Within HSE, KBiO₂ in C2/c is found to have a calculated band gap of 2.72 eV.
Within r²SCAN, MnRhGe in Pnma is found to have a ΔHf of -0.51 eV atom⁻¹.
Ti₈CN₂ in C2/m was studied in r²SCAN, where its net spin moment equals 0.00 μB/atom.
Within r²SCAN, Ti₂TaGe₂ in P4/mbm is found to have a rigidity modulus of 98 GPa and an elastic modulus of 245 GPa.